Simulation summary

We ran ωB97M-V/SMD//B3LYP-D4 with no outer waters on the aqueous [TeO₂(C₂H₄NO₂)₂(OH)]⁻ ion (distorted octahedral, singlet, ligand bound by 2 amine N and 1 carboxyl O; ligand, in any protonation state: glycinate) and found that its Te–ligand Wiberg bond order (carboxyl O donor) is 0.37, its lowest Wiberg bond order from tellurium to the ligand's amine N is 0.38, its max Te–N(amine, ligand) WBI is 0.40, its minimum Te=O Wiberg bond order is 0.93, its maximum Te–O(oxo) Wiberg bond index (WBI) is 0.96 and its WBI of the Te–O(hydroxide) bond is 0.57.